DFT results

elemental silicon (Si), oxygen–indium defect pair (O_i–In_Si), total spin moment of 0 μB in the +1 charge state and 1 μB in the 0 charge state; r²SCAN + one-dimensional multiphonon theory with HSE06 coupling (remark: one charge would lose its carrier to a band; such values missed their lab check badly, and real capture can be far faster); direct multiphonon capture cross-section at 300 K (hole capture at charge 0): 8.4e-17 cm²
HfZrO4 (Pc), interstitial N, net spin 1 μB at charge +4 and 0 μB at charge +3, in a metastable form at charge +4; HSE06 + one-dimensional multiphonon theory (remark: one charge is never the lowest (negative U); the host also self-traps holes; from an extrapolated curve; the repulsion is overstated; such values missed their lab check badly, and real capture can be far faster); direct multiphonon capture cross-section at 300 K (hole capture at charge +3): 3e-22 cm²; direct multiphonon capture cross-section at 450 K (hole capture at charge +3): 9.8e-21 cm²; direct multiphonon capture coefficient at 300 K (hole capture at charge +3): 2.2e-15 cm³/s; activation energy of the capture cross-section near 300 K (hole capture at charge +3): 0.25 eV